First-principles data

the elementary step NH3* + O* → NH2* + OH* on Cu(111) was studied in RPBE//rev-vdW-DF2 (remark: not checked against measurements), where its reaction energy relative to isolated adsorbed species, without coadsorbate interactions equals 0.13 eV. Within r2SCAN, substoichiometric polar Pca2_1 HfO2 with uncompensated oxygen vacancies occupying 1.56% of the O sublattice ((001) film at -2% biaxial strain, Hf32O63 cell, uniform polarization reversal with oxygen crossing the cation planes, through Pbcm) (remark: the same calculation in r2SCAN+rVV10 missed its lab check; real films switch at far lower fields) is found to have an intrinsic coercive field from max. dE/dP along the path, forward switching of 22.2 MV/cm and an intrinsic Ec from the steepest slope of the path (backward) of 22.2 MV/cm. Within HSE06 on r²SCAN geometries, a Ga atom (bonded to 4 O at 1.83 to 1.89 Å) (the highest in coupling of 3 such) in amorphous In-Ga-Zn-O (In:Ga:Zn = 2:1:1) (quenched, defect-free, sample ID 6) (remark: such values missed their lab check; a learned potential made the glass) is found to have a ⁷¹Ga quadrupole coupling constant (C_Q) of 19.5 MHz. Within optB88-vdW//rev-vdW-DF2, NH2 adlayer on the Ru/Si-terminated RuSi(110) surface (CsCl structure) (simulation cell of 0.97 nm² in the surface plane) (remark: not checked against measurements; at best metastable in rev-vdW-DF2; lies above a mixture of thinner and denser layers in rev-vdW-DF2) is found to have an E_f per adsorbate at 13.4 nm⁻² (average, referenced to NH3(g) and H2(g)) of 0.16 eV. Mg(NH2)⁻ formation through loss of neutral NH2 in DEA to gaseous Mg(NH2)2 was studied in B2GP-PLYP-D3(BJ)//ωB97X-D3(BJ) (remark: not checked against measurements), where its thermochemical reaction threshold ΔE(0 K) equals 2.59 eV. Within HSE06 on r²SCAN geometries, a Ga atom (bonded to 4 O; 3.53 Å from the defect) at an O vacancy holding one H (charge +1; as H on metal; the missing O was bonded to 3 Ga; nearest metals Ga at 1.8 Å, Ga at 2.0 Å, Ga at 2.3 Å, Zn at 3.2 Å and Ga at 3.3 Å) in a-Ga-Zn-O (cation ratio Ga:Zn = 2:1) (remark: such values missed their lab check; a learned potential made the glass) is found to have a ⁷¹Ga quadrupole coupling constant (C_Q) of 23.8 MHz. Within transition-state theory on HSE06-D3(BJ)//r²SCAN+rVV10, HfCl4 adsorbed on a full inhibitor layer of CF3COOH (bound by CF3COOH + OH* → C2O2F3* + H2O; 3.4 per nm²), less one molecule per cell, on a-SiO2 with an OH site density of 4.1 sites/nm² (supercell area 1.45 nm², p_gas = 10 Pa) (remark: not checked against measurements; one patch of a glass that a learned potential made; the slab has a lower form; with estimated vibrations) is found to have a log10(equilibrium coverage) of the molecularly adsorbed species at 250 °C, as a fraction of sites and with reactions neglected of -4.9. Within optB88-vdW//rev-vdW-DF2, Ta(NH2)Br3* → Ta(NH)Br3* + H* on the N-terminated ε-TaN(10-11) surface (remark: this method puts whole depositions too far uphill) is found to have a reaction energy relative to isolated adsorbed species, without coadsorbate interactions of -0.92 eV. H2O* dissociation to OH* + H* on the NiAl(110) surface exposing both Al and Ni was studied in optB88-vdW//rev-vdW-DF2 (remark: the same calculation in rev-vdW-DF2 missed its lab check), where its ETS − EIS, with the adsorbed reactant as initial state equals 0.56 eV and its Ea,app (from the gas-phase reactant) equals 0.00 eV. Within r2SCAN, Ni60Nb40 (amorphous) (spin-restricted) (remark: not checked against measurements; a learned potential made the glass) is found to have a mass density of 8.90 g/cm³ and a density of states at the Fermi level of 0.90 states/(eV atom). Within B2GP-PLYP-D3(BJ)//ωB97X-D3(BJ), the gas-phase dissociation BF3(py) → BF2(py) + F (py: pyridine) (remark: not checked against measurements) is found to have a D_0 of 5.88 eV. Within LAK on r²SCAN geometries, an O atom (neighbours Ga at 1.82 Å (which has 4 O), In at 2.08 Å (5 O), In at 2.13 Å (5 O); 2.39 Å from the defect) at an O vacancy (charge +2; the missing O was bonded to 4 In; nearest metals In at 2.4 Å, In at 2.5 Å, In at 2.6 Å, In at 3.1 Å and In at 3.2 Å) in a-In-Ga-O (cation ratio In:Ga = 3:1) (remark: such values missed their lab check; a learned potential made the glass; includes a lasting rearrangement of the glass) is found to have a ¹⁷O C_Q of 4.63 MHz and a quadrupolar asymmetry of 0.17. An N atom (in C6H18HfN3; bonded to 2 C and Hf) of the adsorbed product of the step Hf(NMe2)4 → Hf(NMe2)3* + NMe2* on bare AlN(10-10) (coverage 1.08 per nm²) was studied in PBEsol ΔSCF on r²SCAN+rVV10 geometries (remark: its lab check passed, but had no case like this; the product may have lower forms), where its BE(N 1s) relative to E_vac of the surface prior to adsorption (single-line experimental calibration) equals 403.15 eV and its N 1s CLS relative to the substrate component equals 1.79 eV. Within r²SCAN on r²SCAN+rVV10 geometries, one CH4 molecule in organosilicate glass (SiCOH) with one methyl group to each Si (modelled as Si22C22O33H66) (at one cell's lowest site, centred 2.1 Å from the nearest atom of the undisturbed glass, closest contact H to H 2.43 Å) (remark: not checked against measurements; the glass is a bond-switching model) is found to have an incorporation energy relative to the isolated gas species (negative if bound) of 0.00 eV. Within B3LYP-D4/C-PCM, the fourth intermediate in the aqueous cleavage of the Si-N bond of Si(NH2)3-N(SiH3)2 (a cluster model of silicon nitride) by H3PO4 (3 further explicit waters, etchant at 1 mol/L, associative path; at this point: adduct) is found to have a Si–N(leaving group) distance of 1.817 Å. the selenium–rhodium neutral-atom pair in isolation (for the lowest-energy unrestricted determinant found) was studied in scalar-relativistic CCSD(T) (remark: unlike r2SCAN's), where its net number of unpaired electrons at 1.4 Å equals 1. Within r2SCAN, Nb (Im-3m, #229) (sheared along [11-1] on (123), cell otherwise free to relax) (remark: the structure may change to another form before the highest stress) is found to have an E_strain at shear strain γ = 1.92% of 0.5 meV per atom, an E_strain at shear strain γ = 2.4% of 0.7 meV per atom, an E_strain at shear strain γ = 3.5% of 1.3 meV per atom, an E_strain at shear strain γ = 7% of 6.7 meV per atom, an E_strain at shear strain γ = 10.5% of 16.7 meV per atom and an E_strain at shear strain γ = 14% of 32.1 meV per atom. Within B3LYP-D4/C-PCM with no outer waters, the [Pd(C2H3O2)(H2O)3]⁺ cation in water (square planar, singlet, ligand bound by 1 carboxyl O; ligand, in any protonation state: acetate) is found to have a maximum harmonic frequency ω_max of 3779 cm-1. Within rev-vdW-DF2, an ordered monolayer of the thiol C12H26S (R-SH → RS* + H*, R = dodecyl, H* on a surface anion) on clean α-Al2O3(0001) surface (coverage 5.11 molecules nm⁻², 1 per surface cell) is found to have a number of gauche defects in the tails of 0 per cell, a mean number of surface anchoring bonds of 1 per molecule and a distance from the adsorbed molecule's S to the surface Al it is bonded to of 2.21 Å. Within HSE06, interstitial Mg in diamond cubic Si (Fd-3m) (in its lowest form at each charge) is found to have an isotropic elastic dipole in charge state +1 with the Fermi level at the VBM (positive for lattice expansion) of 7.5 eV. Within PBEsol + Boltzmann transport with a constant mean free path, Sr7Au3 (P6_3mc, #186) (after r2SCAN structural relaxation) (remark: the same calculation in r2SCAN missed its lab check) is found to have an ordinary RH (B ∥ a, B → 0, 295 K) of 2.52 ×10⁻¹⁰ m³/C, an ordinary part of the weak-field Hall coefficient at 295 K for H//c (RH < 0 if electron-like) of 13.2 ×10⁻¹⁰ m³/C and a direction-averaged initial slope dρ_H/dB of the ordinary Hall resistivity at 295 K (negative if electron-like) of 6.08 ×10⁻¹⁰ m³/C. Silver at a substitutional site in Ge-I (at the measured lattice, charge -3, atom: Ge with 1 Ag at 2.42 Å and 3 Ge at 2.43 Å, 2.4 Å from the defect) was studied in r2SCAN, where its ground-state Bader charge of Ge equals 0.06 e and its change in Ge Bader charge relative to the perfect crystal equals 0.06 e. Hf adatom on free-standing 1H-phase MoS2 monolayer with three missing S columns about a single ring was studied in HSE06+rVV10 on r²SCAN+rVV10 geometries (remark: not checked against measurements; assumes that the spin changes freely; leaving the opening costs more), where its trans-sheet penetration energy barrier measured from the as-landed position equals 2.43 eV. Within r2SCAN, an O atom (bonded to 2 In and 2 Zn; 2.95 Å from the defect) at an O vacancy (charge 0; the missing O was bonded to 2 In, 1 Ga and 1 Zn; nearest metals Ga at 1.6 Å, In at 1.8 Å, Zn at 2.3 Å, In at 2.7 Å and In at 3.5 Å) in amorphous In-Ga-Zn-O (In:Ga:Zn = 5:1:6) (remark: not checked against measurements; a learned potential made the glass; with the core hole its sign may differ) is found to have an O 1s binding energy shift in the initial-state approximation, relative to the O mean in the pristine film of -0.32 eV and an initial-state ΔBE(O 1s) vs. the same atom without the defect of -0.17 eV. Within HSE06 on r²SCAN geometries, an O atom (neighbours Ga at 1.81 Å (which has 3 O), Zn at 1.99 Å (4 O), Zn at 2.11 Å (4 O), In at 2.30 Å (6 O); 3.06 Å from the defect) at an O vacancy (charge +1; the missing O was bonded to 1 In and 2 Ga; nearest metals Ga at 1.8 Å, Ga at 1.8 Å, In at 2.3 Å, Zn at 3.1 Å and Ga at 3.4 Å) in amorphous In-Ga-Zn-O (In:Ga:Zn = 1:1:2) (remark: a learned potential made the glass; this form is never the stable one in HSE06) is found to have a s-projected atomic spin population (PAW sphere) of 0.003 electrons and an atomic p spin population (PAW sphere) of 0.042 electrons. Pd5GaAs (P4/mmm) (r2SCAN structure) was studied in HSE06 + Boltzmann transport with a constant mean free path (remark: the same calculation in r2SCAN missed its lab check), where its ordinary RH (B ∥ a, B → 0, 295 K) equals 3.07 ×10⁻¹⁰ m³/C, its ordinary part of the weak-field Hall coefficient at 295 K for H//c (RH < 0 if electron-like) equals 0.144 ×10⁻¹⁰ m³/C and its direction-averaged initial slope dρ_H/dB of the ordinary Hall resistivity at 295 K (negative if electron-like) equals 2.10 ×10⁻¹⁰ m³/C. wurtzite AlN with Ca on 16.7% of the cation sites and Si on 16.7% of the cation sites ((0001) film at -1% biaxial strain, one quasi-random Al32Ca8Si8N48 cell) was studied in r²SCAN+rVV10 (remark: the same calculation in HSE06 missed its lab check), where its computed E_gap (counting any defect levels) equals 2.99 eV. CHCHCHCHCH* dissociation to CHCHCHCCH* + H* on the CoSi(100) surface exposing both Co and Si was studied in RPBE//rev-vdW-DF2, where its ETS − EIS, with the adsorbed reactant as initial state equals 0.96 eV. Al(CH3CH(CH2)CH3)2* + TiBr4* → Al(CH3CH(CH2)CH3)2Br* + TiBr3* on the Al-terminated Al3Ti(110) surface was studied in rev-vdW-DF2 (remark: the program warned about an electronic state; close to its periodic image, so may depend on the cell's size; further bonds break past the saddle), where its breaking Ti-Br bond distance at the TS equals 3.68 Å, its transition-state Al–Br distance for the bond being formed equals 2.68 Å, its imaginary frequency of the transition state (magnitude, rigid slab) equals 29 cm-1, its net atomic Bader charges summed over the adsorbate in the transition state equals -1.59 e and its ZPE correction to the forward barrier equals -0.01 eV. Mg_Ru at the Σ5 (310)[001] STGB of CsCl-type RuAl (solute coverage of one atom per 0.84 nm²) was studied in RPBE (remark: not checked against measurements), where its ΔW_sep per solute atom (Rice-Wang), solute at the most stable site of either fracture surface, negative for embrittlement equals -1.12 eV. Within rev-vdW-DF2//r²SCAN+rVV10, the etch step (*N)2(*NH)GeF + H2O(g) → (*N)2GeF(OH)···*NH2 (H2O adding across the Ge-N back bond (to *NH); Ge in place of the reacting Si atom) on β-Si3N4(0001) surface with 6.0 NH2 groups and 6.0 NH groups per nm² (periodic slab with a lateral area of 1.50 nm²) (remark: r2SCAN+rVV10 missed its lab check on barriers) is found to have an activation energy from the adsorbed state of 1.30 eV, an energy of the transition state with respect to the infinitely separated reactants of 0.85 eV and a ΔE‡_rev of 0.65 eV. Ti on Zn's site in ZnInGaO4 (R3m) (ordered model, charge +2, no free-carrier scattering, 1e20 defects/cm³, averaged over directions) was studied in PBEsol (partly with r²SCAN force constants) + T-matrix and Boltzmann transport (remark: the same calculation in r2SCAN missed its lab check on dopants that give free carriers; the defect's scattering is probably a little low; the real, disordered material conducts heat much less well), where its lattice thermal conductivity κL at 200 K equals 33.1 W/(m K), its lattice thermal conductivity κL at 400 K equals 14.6 W/(m K) and its lattice thermal conductivity κL at 600 K equals 9.36 W/(m K).